DFT results

ScB$_{5}$P$_{6}$ (Amm2, No. 38), constrained to the AlB$_{5}$P$_{6}$ lattice; DFT (LDA); calculated E$_{gap}$: 0.00 eV
ordered CuAlSe$_{1.5}$Te$_{0.5}$ (C2, No. 5); DFT-PBE; calculated smallest valence-to-conduction band gap at the same k-point: 0.809 eV